crystal, symmetry, case, method, E_vac − E_CBM [eV]
MgSiO3, C2/m, "(001) surface, 5.6 Å slab", PBE, 3.64
CaMg2Sb2 (calcium magnesium antimonide), P-3m1, "(0001) surface, 14.9 Å slab", PBE, 2.36
ordered Mg0.5Zn0.5O, -, "slab model of the (010) surface, approximately 11 Å in thickness, {10-10}-oriented in the parent hexagonal frame, tin in place of the outermost magnesium", optB88-vdW, 3.48
ordered W0.5Mo0.5STe, Cm, "2D slab, 2 ML", r²SCAN+rVV10, 3.94